Calculated properties

With r2SCAN+rVV10, we obtain for the band of the symmetric C-H stretch of CH3 bonded to O (2 modes per cell) at the reacting site after the step O-H* + SiPh(OMe)3 → O-SiPh(OMe)2* + MeOH on amorphous SiO2 with 4.1 OH per nm² (1.5 nm² cell) (remark: not checked against measurements; one small patch, and a learned potential made the glass; the product may have lower forms) an IR intensity per cell with the field normal to the surface of 25 km/mol. With r2SCAN ΔSCF on r2SCAN+rVV10 geometries, we obtain for a C atom (bonded to 3 H and C; one of 2 alike) of intact adsorbed Ru(EtCp)2 on O-precovered Ru(0001) (0.25 ML, hcp sites, 2×2) (surface coverage 0.99 nm⁻²) (remark: not checked against measurements) an initial-state part of the C 1s shift (relative to C bonded to 3 H and C in gaseous Ru(EtCp)2, after adding the adsorbate-free surface's work function) of 1.13 eV. Calculations on gaseous NOI (name: iodooxonitrogen) with ωB97X-D3(BJ) yield a harmonic normal-mode frequency no. 1 of 3 counted from the lowest of 259 cm^-1, a harmonic normal-mode frequency no. 2 of 3 counted from the lowest of 545 cm^-1 and a harmonic normal-mode frequency no. 3 of 3 counted from the lowest of 1896 cm^-1. With r2SCAN+rVV10, we obtain for a substrate-free HfO$_2$ film with a thickness of 8 cation layers, cut parallel to the (101) plane of the polar Pca21 crystal (c as the polar axis, O exchanged for F on the negative surface and F⁻ adsorbed on the positive surface, 3 of each per 1×2 cell of area 73 Å²) (remark: not checked against measurements) an energy of the uncleaved crystal above the bulk monoclinic phase (space group P21/c) of 44.8 meV per cation, a vacuum level of the positively polarized surface relative to the negatively polarized surface of 1.24 eV and an ionization energy shift with respect to the bare film (referenced to the bulk band edge, average of both faces) of 1.00 eV. With r2SCAN, we obtain for a Zn atom (bonded to 4 O and 1 H; to 4 O without the defect; 2.00 Å from the defect) at an O vacancy holding two H (charge 0; as two H on metals; the missing O was bonded to 3 In and 1 Zn; nearest metals In at 2.1 Å, Zn at 2.3 Å, In at 2.5 Å, In at 2.6 Å and Zn at 3.4 Å) in amorphous In-Ga-Zn oxide (In:Ga:Zn = 1:1:2) (remark: such values missed their lab check; a learned potential made the glass; includes a lasting rearrangement of the glass) a nuclear quadrupole coupling constant C_Q of ⁶⁷Zn of 24.9 MHz and a quadrupolar asymmetry of 0.20. With r2SCAN, we obtain for an O atom (bonded to 2 Ga and 2 Zn; 2.79 Å from the defect) at an O vacancy holding one H (charge +1; as H on metal; the missing O was bonded to 2 In, 1 Ga and 1 Zn; nearest metals Ga at 1.6 Å, Zn at 2.0 Å, In at 2.2 Å, In at 2.6 Å and Zn at 3.3 Å) in amorphous InGaZnO4 (cooled at 3 K/ps) (remark: such values missed their lab check; a learned potential made the glass) a C_Q(¹⁷O) of 2.72 MHz and a quadrupolar asymmetry of 0.62. With HSE06 + Boltzmann transport with a constant mean free path, we obtain for hexagonal Nb$_3$PbS$_6$ (space group P6$_3$/mcm) (at the r2SCAN equilibrium geometry) (remark: not checked against measurements) a transverse orbital magnetoresistance ratio averaged over three axes for field times mean free path of 100 T nm of 0.98 %, a transverse orbital magnetoresistance ratio averaged over three axes for field times mean free path of 1000 T nm of 31 %, a longitudinal orbital magnetoresistance Δρ/ρ at Bℓ = 100 T nm, averaged over three axes of 0.14 % and a longitudinal orbital magnetoresistance Δρ/ρ at Bℓ = 1000 T nm, averaged over three axes of 0.68 %. With r2SCAN, we obtain for an O atom (bonded to 2 In and 2 Zn; 3.08 Å from the defect) at interstitial H (charge -1; as H on metal; nearest metals Zn at 1.6 Å, Zn at 2.0 Å, Zn at 2.5 Å, Zn at 2.7 Å and Zn at 3.1 Å) in amorphous In-Ga-Zn-O (In:Ga:Zn = 1:1:4) (remark: not checked against measurements; a learned potential made the glass; usually not the lowest form at this charge; without the cell's charged background, about 0.2 eV higher per unit of positive charge; with the core hole its sign may differ) an O 1s BE shift (initial state only) vs. mean O BE of the defect-free film of 0.07 eV and an initial-state contribution to the O 1s binding energy shift, referenced to the same atom with no defect present of -0.03 eV.